First-principles data

1. SnGe2N4 [R3m], +2.4% biaxial strain in the (0001) plane, other dimensions held: DFT-PBE mean distance to the nearest neighbour 2.036 Å, shortest distance from N to its first shell of neighbours 1.993 Å, longest distance from N to its first shell of neighbours 2.184 Å
2. B2NAs [Cmm2, #35], at the lattice parameters of B2NP: optB88-vdW calculated smallest direct gap 0.493 eV